DFT results

Calculations on an isolated surface vacancy on fcc-Cu(311) (bulk-truncated surface) with r²SCAN + transition-state theory with r²SCAN vibrations (remark: this method missed its lab check on pure metals' adatoms) yield a log₁₀(D∥ / cm² s⁻¹) of the defect at 300 °C, parallel to [0-11] of -7.2, a decimal logarithm of the thickness-weighted surface mass diffusivity δD in cm³/s at 100 °C, [0-11] direction of -21.8, a decimal logarithm of the thickness-weighted surface mass diffusivity δD in cm³/s at 300 °C, [0-11] direction of -17.7 and a decimal logarithm of the thickness-weighted surface mass diffusivity δD in cm³/s at 400 °C, [0-11] direction of -16.5.
Calculations on [Ru(S2O3)(H2O)5]+ in aqueous media (octahedral, doublet, ligand bound by 1 S; ligand, in any protonation state: thiosulfate) with ωB97M-V/SMD//B3LYP-D4 with no outer waters yield a partial charge on Ru from IAO population analysis of 1.17 e, an intrinsic atomic orbital (IAO) charge of the S2O3 ligand of -1.10 e, an IAO group charge averaged over the water ligands of 0.19 e, a net atomic charge of the most positive H from IAO population analysis of 0.448 e and an atomic spin population of ruthenium of 0.82.